Simulation summary

CaMg<sub>7</sub>Si<sub>4</sub> in P-43m by PBE → lattice parameter a 6.467 Å, ρ<sub>calc</sub> 1.980 g/cc, average nearest-neighbor distance 2.779 Å
ordered Ge<sub>0.9</sub>Si<sub>0.1</sub> in I-4m2 by LDA → lattice parameter a 3.967 Å, cell parameter along the c axis 27.88 Å, ρ<sub>calc</sub> 5.160 g/cc, average nearest-neighbor distance 2.421 Å, min. Si–1NN distance 2.398 Å, maximum first-shell bond length around silicon 2.398 Å
GaB<sub>3</sub>N<sub>2</sub>P<sub>2</sub> in P-6m2 by rev-vdW-DF2 → lattice parameter a 3.081 Å, cell parameter along the c axis 13.52 Å, ρ<sub>calc</sub> 2.871 g/cc, average nearest-neighbor distance 1.779 Å
beta-silicon nitride in P6<sub>3</sub>/m, (0001) biaxial strain, ε = -0.75% by PBE → lattice parameter a 7.606 Å, cell parameter along the c axis 2.936 Å, ρ<sub>calc</sub> 3.167 g/cc, average nearest-neighbor distance 1.736 Å, min. Si–1NN distance 1.733 Å, maximum first-shell bond length around silicon 1.745 Å [measured: unstrained Si3N4 (β (hP14), P63/m): a = 7.608, c = 2.911 Å; unstrained Si3N4 (β, P63/m): density 3.2 g/cm³ (whisker)]